Calculated properties

1. amorphous In-Ga-O with In:Ga = 2:1, In atom (bonded to 6 O; 3.31 Å from the defect) at an O vacancy holding one H (charge +1; as H on metal; the missing O was bonded to 1 In and 2 Ga; nearest metals Ga at 1.8 Å, Ga at 2.0 Å, In at 2.6 Å, In at 3.3 Å and In at 3.3 Å): r2SCAN (remark: not checked against measurements; a learned potential made the glass; without the cell's charged background, about 0.2 eV higher per unit of positive charge; with the core hole its sign may differ) initial-state In 1s core-level binding energy shift relative to the In average in the defect-free film 0.31 eV, initial-state In 1s core-level binding energy shift relative to the same atom in the defect-free structure 0.13 eV
2. amorphous In-Ga-O with In:Ga = 3:1, In atom (bonded to 5 O; 2.03 Å from the defect) at an O vacancy (charge +2; the missing O was bonded to 3 In and 1 Ga; nearest metals In at 2.0 Å, In at 2.0 Å, Ga at 2.2 Å, In at 2.6 Å and Ga at 3.7 Å): r2SCAN (remark: not checked against measurements; a learned potential made the glass; without the cell's charged background, about 0.2 eV higher per unit of positive charge; with the core hole its sign may differ) initial-state In 1s core-level binding energy shift relative to the In average in the defect-free film 0.07 eV, initial-state In 1s core-level binding energy shift relative to the same atom in the defect-free structure 0.10 eV